HfGe₂SiO₈ (#3), V_{Ge}⁰ (site 2 of 2), 24-atom host supercell, chemical potentials taken from the elemental phases | r2SCAN+rVV10 (remark: doubtful: it includes the strain energy of another functional's geometry) | formation energy: 10.9 eV
PbSiGe₂ (#115), V_{Ge}⁰, 32-atom host supercell, chemical potentials taken from the elemental phases | DFT (PBE) (remark: doubtful: it includes the strain energy of another functional's geometry) | formation energy: 0.4 eV
ReIrLi₂O₆ (#146), Oᵢ⁰, 40-atom host supercell, chemical potentials taken from the elemental phases | DFT (PBEsol) | formation energy: 1.6 eV
SnZrS₂Se₂ (#6), S_{Se}⁰ (next to 2 Sn and 1 Zr), 24-atom host supercell, chemical potentials taken from the elemental phases | PBE+D3(BJ) | formation energy: -0.3 eV
ZrTiSi4 (Amm2), neutral Zr interstitial, 30-atom cell, from the pure elements | MACE-MPA-0 (machine-learned potential) | formation energy: 3.6 eV
NbHf₃TiC₅ (#8), Ti_{Hf}⁰ (site 1 of 3), 30-atom host supercell, chemical potentials taken from the elemental phases | PET-OMat-S (machine-learned potential) | formation energy: 0.5 eV
2H-tungsten diselenide, Fᵢ⁰, (0001) biaxial strain ε = +2.4%, 24-atom cell, Se-rich limit | PBE+D3(BJ) | formation energy: -0.2 eV
Al₃ScO₆ (#8), V_{O}⁰ (next to 2 Al and 1 Sc), 30-atom host supercell, chemical potentials taken from the elemental phases | DFT (PBE) | formation energy: 6.1 eV
TiZrHfN₃ (#156), V_{N}⁰ (next to 3 Ti and 3 Zr), 24-atom host supercell, chemical potentials taken from the elemental phases | r2SCAN meta-GGA | formation energy: 3.4 eV
Ta₄GeC₃ (#215), V_{Ta}⁰, 64-atom host supercell, chemical potentials taken from the elemental phases | TPSS (remark: doubtful: it includes the strain energy of another functional's geometry) | formation energy: 3.5 eV
zinc-blende ZnO, V_{O}⁰, Zn-rich limit, 32-atom supercell | SevenNet-l3i5+D3(BJ) (machine-learned potential) | formation energy: 1.2 eV
ordered In₀.₅Ga₀.₅S₀.₂₅Se₀.₇₅ (#156), Inᵢ⁰, -0.5% biaxial (0001) strain, 32-atom supercell, elemental reference states | revPBE+D3(BJ) (remark: doubtful: it includes the strain energy of another functional's geometry) | formation energy: 1.5 eV
AlGa₂As₃ (#156), V_{Ga}⁰ (site 1 of 2), 24-atom host supercell, chemical potentials taken from the elemental phases | DFT (PBE) | formation energy: 3.1 eV
rhombohedral Sb (R-3m), neutral C interstitial, 32-atom cell, from the pure elements | DFT (PBE) | formation energy: 3.5 eV
GeSi9C2 (P1), neutral Si vacancy (site 9 of 9), 24-atom cell, from the pure elements | PET-MAD-S 1.6 (machine-learned potential) | formation energy: 2.4 eV
Al₃CrO₆ (#146), V_{Al}⁰ (site 1 of 3), 40-atom host supercell, chemical potentials taken from the elemental phases | DFT (PBE) | formation energy: 7.0 eV
rock-salt ZrN (Fm-3m), neutral N interstitial, 32-atom cell, N-rich | DFT-LDA (remark: doubtful: it includes the strain energy of another functional's geometry) | formation energy: 1.9 eV
CuPt-ordered Ga₀.₅Al₀.₅As, As_{Ga}⁰, 28-atom host supercell, chemical potentials taken from the elemental phases | DFT-LDA (remark: doubtful: it includes the strain energy of another functional's geometry) | formation energy: 1.8 eV
Mg₂AsBr (#160), V_{Mg}⁰ (3-fold site), 28-atom host supercell, chemical potentials taken from the elemental phases | DFT (PBEsol) | formation energy: 3.1 eV
MoGeSi (I4mm), neutral Ge vacancy, 27-atom cell, from the pure elements | DFT (PBEsol) | formation energy: 2.8 eV
Heusler InAg₂Li, V_{Li}⁰, 32-atom host supercell, chemical potentials taken from the elemental phases | PET-MAD-S 1.6 (machine-learned potential) | formation energy: 1.4 eV
strontium tungstate (#15), Oᵢ⁰, 24-atom host supercell, chemical potentials taken from the elemental phases | r2SCAN meta-GGA | formation energy: 1.4 eV
ordered Si₀.₅Ge₀.₄Sn₀.₁ (#44), Si_{Sn}⁰, 50-atom host supercell, chemical potentials taken from the elemental phases | r2SCAN+rVV10 (remark: doubtful: it includes the strain energy of another functional's geometry) | formation energy: -0.3 eV
ordered In₀.₅Ga₀.₅As (#38), Ga_{In}⁰ (site 3 of 3), 32-atom host supercell, chemical potentials taken from the elemental phases | r2SCAN meta-GGA | formation energy: -0.1 eV